DFT results

Crystal & Case & Theory & Result \\
\hline
an isolated pair of neutral F and V atoms & lowest electronic state found & scalar-relativistic r2SCAN & highest occupied orbital energy (1.5 Å apart) -3.68 eV \\
an isolated pair of neutral Li and Ge atoms & lowest electronic state found & scalar-relativistic r2SCAN & highest occupied orbital energy (1.3 Å apart) -4.24 eV; highest occupied orbital energy (1.4 Å apart) -4.08 eV; highest occupied orbital energy (1.5 Å apart) -4.06 eV; highest occupied orbital energy (1.6 Å apart) -4.23 eV; highest occupied orbital energy (1.8 Å apart) -4.50 eV; highest occupied orbital energy (2 Å apart) -4.29 eV \\
isolated neutral Sr–Ba atom pair & best candidate found for the electronic ground state & scalar-relativistic r2SCAN & highest occupied orbital energy (2.4 Å apart) -2.76 eV; highest occupied orbital energy (2.6 Å apart) -2.80 eV; highest occupied orbital energy (2.8 Å apart) -2.82 eV; highest occupied orbital energy (3 Å apart) -2.70 eV; highest occupied orbital energy (3.25 Å apart) -2.47 eV; highest occupied orbital energy (3.5 Å apart) -2.28 eV \\
isolated neutral Cr–Zr atom pair & best candidate found for the electronic ground state & scalar-relativistic r2SCAN & highest occupied orbital energy (2 Å apart) -3.48 eV \\